First-principles data

Within r2SCAN, Mg$_2$RhIn in I-4m2 is found to have a volume per atom of 18 Å^3/atom. Ba$_2$SrSnS$_4$ in Imma was studied in r2SCAN+rVV10, where its volume per atom equals 29 Å^3/atom.